When As substituting for N (site 4 of 4) in In2GaAlN4 (Pm) (1 in 16) is calculated with DFT-PBE, the unit-cell parameter a is 5.530 Å, the b-axis lattice constant is 3.405 Å, the length of lattice vector c is 5.954 Å, the average bond length at the dopant site (4 nearest neighbors) is 2.434 Å and the per-atom volume change ΔV/V0 is 4.334 %. When Au2GaSn2Sb (P-4m2) is calculated with RPBE+SOC (remark: doubtful), the DOS within ~0.4 eV of EF is 0.490 states/eV per atom. When a substitutional carbon impurity at the nitrogen site (site 3 of 4) in GeSi2N4 (P2_1/m) (1 of 16 replaced) is calculated with HSE06@PBE, the calculated maximum bandgap in the neighbourhood of the Fermi energy is 2.742 eV, the calculated energy of the lowest unoccupied state relative to the highest occupied state is 1.948 eV, the total magnetic moment per cell is 1 μB and the maximum atom-resolved spin moment is 0.237 μB. We ran DFT-PBEsol on the (010) face of calcium carbide-II (6.1 Å thin film) and found that its IP is 4.9 eV. We ran HSE06@PBE on the (10-10) surface of 4H-ZnS (P63mc) (13.3 Å film) and found that its calculated min. direct gap is 2.979 eV. Experimentally, bulk ZnS (4H, P63mc) has a band gap of 3.85 eV. When the (010) face of HfTiN (hafnium titanium nitride) (Cmmm) (7.5 Å thin film) is calculated with DFT-PBEsol, the specific surface energy is 2.8 J m⁻². When a nanosheet of vanadium(III) chloride (R-3) (2L) is calculated with r²SCAN+rVV10, the IP is 6.6 eV. When SiGe2N4 (P2_1/m) is calculated with PBE0, the calculated maximum bandgap in the neighbourhood of the Fermi energy is 5.239 eV and the calculated energy of the lowest unoccupied state relative to the highest occupied state is 5.239 eV. When the (100) face of magnesium metasilicate (C2/m) (5.2 Å thin film) is calculated with PBE+D3(BJ), the IP is 6.3 eV. We ran DFT-PBEsol on a substitutional tin impurity at the antimony site in half-Heusler ZrCoSb (F-43m) (1 of 8 replaced) (remark: doubtful) and found that its total magnetic moment per cell is 0.265 μB and its maximum atom-resolved spin moment is 0.023 μB. When a nanosheet of Sb3In2GaSe6Te3 is calculated with DFT (LDA) (remark: doubtful: it includes the strain energy of another functional's geometry), the mixing energy relative to isostructural SbGaSe2Te and SbInSe2Te sheets is -1.829 meV per atom. We ran PET-MAD-S 1.6+D3(BJ) (machine-learned potential) on Nb2Br3Cl5 (P1) and found that its formation energy from the elements is -1.5 eV/atom. When Sr2SnTiO6 (strontium tin titanium oxide) (P4/mmm) is calculated with DFT-PBE, the atomic volume is 13 Å³ per atom. We ran vdW-DF-cx on Hf2TiSi3C6 (P31m) and found that its reciprocal of the direction-averaged inverse hole effective mass is 0.870 m0. When a film with its surfaces parallel to the (110) planes of Li2GaPTe (~10 Å thick, indexed on the ordered crystal's axes) is calculated with revPBE, the DOS within ~0.2 eV of EF is 0.241 states/eV per atom. We ran DFT-r2SCAN on the (100) face of stishovite (silica) (8.4 Å thin film) and found that its IP is 9.1 eV. Measurements on SiO2 (amorphous) find an ionisation energy of 9.4 eV.